First-principles data

Formula & Case & Theory & Remark & Result \\
\hline
(0001) surface of β-Si$_{3}$N$_{4}$ with OH and NH coverages of 6.0 and 6.0 nm⁻² & B atom (bonded to 3 Cl, and to O of the surface) of intact adsorbed BCl3, coverage 0.67 per nm² & PBEsol ΔSCF on r2SCAN+rVV10 geometries & its lab check passed, but had no case like this; the surface is metastable, as it has a lower form; a bond of the surface opens & core-level B 1s binding energy (from the vacuum level of the adsorbate-free surface, calibrated to one measured line) 198.12 eV \\
free-standing (011) slab of polar orthorhombic (Pca21) Hf$_{0.5}$Zr$_{0.5}$O$_{2}$ with 8 cation layers & polar axis c, Hf and Zr in alternate planes, with 1 H2O taken up on each face and 1 × (H⁺ taken off on the positive face and H⁺ added on the negative face) per 37 Å² cell & PBEsol on r2SCAN+rVV10 geometries & not checked against measurements; the bare film is only metastable & energy change from the bare film (per cell, taking up H2O, negative if favorable) -4.218 eV \\
amorphous Al2O3 with 7.2 OH per nm² & C atom (in C2H6In; bonded to 3 H and In; C-In 2.14 Å) of the adsorbed product of the step O-H* + InMe3 → O-InMe2* + CH4, coverage 0.90 per nm² & PBEsol ΔSCF on r2SCAN+rVV10 geometries & its lab check passed, but had no case like this; one small patch, and a learned potential made the glass; the surface is metastable, as it has a lower form; the product may have lower forms & core-level C 1s binding energy (from the vacuum level of the adsorbate-free surface, calibrated to one measured line) 288.87 eV \\
MeCp-precovered Rh(111) (1.9 ligands/nm²) with adsorbed HCHO & 1.57 nm² cell & optB88-vdW//rev-vdW-DF2 & the same calculation in rev-vdW-DF2 missed its lab check on clean surfaces; the clean surface's cell may differ in width & change in adsorption energy from the clean surface (positive if weaker) 0.01 eV \\